Compound & Space group & Case & Functional & Result \\
\hline
PrPdSb & P63/mmc & - & r2SCAN & volume 24.8 Å³ per atom \\
K2Mg5In3 & I4/mmm & - & r²SCAN with the coupling to phonons & Sommerfeld coefficient γ in r2SCAN, with any correction for spin-orbit coupling 8.84 mJ/(mol K²) \\
I-copper tungsten selenide & - & - & r²SCAN+rVV10 & calculated band gap 1.39 eV \\
La4Al3O10 & I4/mmm & wavelength: 555, thickness: 200 & PBEsol, from the optical spectrum & plasma energy of the free electrons 1.73 eV \\
MoCo3(11-21) slab & P-6m2 & - & r2SCAN & surface energy 2.13 J/m² \\
K2N2Cl & C2/m & (111) surface & r²SCAN+rVV10 & surface energy 0.21 J/m² \\
pyrochlore lutetium titanate & Fd-3m & - & r²SCAN, of the electrons alone, at long wavelengths & birefringence 0.000; refractive index 2.340 \\
Tl2Ti2O5 & C2/m & - & BSE on r²SCAN & linear dichroism of the O K edge 3.23 Mb; depth of the O K edge's first peak under the conduction band by the Bethe-Salpeter equation 0.6 eV \\
Ga4SnO8 & C2/m & - & r2SCAN & density 5.81 g/cm³; energy above competing phases 10 meV/atom; cohesive energy 4.90 eV/atom \\
Ti4Al3 & P6/mmm & - & r2SCAN & magnetic moment 0.00 μB per atom \\
La3Al5O12 garnet & - & - & HSE06 & magnetic moment 0.00 μB per atom \\
Cu2ZnGeTeS3 & P1 & - & r²SCAN+rVV10 & volume 20.2 Å³ per atom \\
δ-Lu6UO12 & - & - & perturbation theory (r²SCAN) & electronic permittivity, as AMSET was given it 4.3 \\
Ho2Fe3Al & R-3m & - & r2SCAN & volume 17.0 Å³ per atom \\
thortveitite-type cadmium pyrovanadate & - & - & HSE06 & calculated least direct gap 4.21 eV; calculated band gap with spin-orbit coupling 3.95 eV \\
MgNiGe2O6 & C2/c & - & HSE06 & calculated band gap 3.81 eV \\